Calculated properties

monoclinic GaIn3P2As2 (Cm, #8) (+4.5% isotropic strain within the (001) plane) was studied in HSE06@PBE (remark: doubtful: the step to a band edge, which was taken from another method's bands, may not hold here), where its calculated E_g equals 0.00 eV.